Computed values

According to HSE06+D3(BJ), Al₂Ga₂TeSe₂S (#6) has an E_f of -0.70 eV atom⁻¹.

At the r2SCAN meta-GGA level, intermetallic Ca₂AuZn₃ (#8) shows an E_f of -0.48 eV atom⁻¹.

According to r2SCAN meta-GGA, MgLaCu2 (Fm-3m) has an E_f of -0.12 eV atom⁻¹.

According to DFT (PBEsol), intermetallic Mg₂Cu₃Bi (#166) has an E_f of 0.02 eV atom⁻¹.

According to r2SCAN+D3(BJ)-ATM, intermetallic MgZr₂Ir₃ (#123) has an E_f of -0.83 eV atom⁻¹.

According to HSE06 hybrid DFT, cesium lithium mercury selenide (CsLiHgSe₂) (#119) has an E_f of -1.02 eV atom⁻¹.

At the PET-MAD-S 1.6 (machine-learned potential) level, In₂PN (#156) shows an E_f of -0.09 eV atom⁻¹.

At the r2SCAN meta-GGA level, CuAuCdGeTe₄ (#82) shows an E_f of -0.19 eV atom⁻¹.

According to rSCAN, gold titanium arsenide (AuTi₂As₃) (#115) has an E_f of -0.57 eV atom⁻¹.

According to PET-MAD-S 1.6 (machine-learned potential), CsYBiH (P3m1) has an E_f of -0.60 eV atom⁻¹.

At the MS2 level, BeZnGe2As4 (I-4) (remark: doubtful: it includes the strain energy of another functional's geometry) shows an E_f of -0.19 eV atom⁻¹.

According to DFT-LDA, ordered GaP₀.₄Sb₀.₆ (#160) (remark: doubtful: it includes the strain energy of another functional's geometry) has an E_f of -0.18 eV atom⁻¹.